Calculated properties

## Y3ScPt4 (P4/mmm, tetragonal)
r2SCAN+SOC results
formation energy: -1.25 eV/atom

## K2CaCdSb2 (P-4m2, tetragonal)
AM05 results
remark: doubtful
hole mass (harmonic mean over directions): 0.328 m_e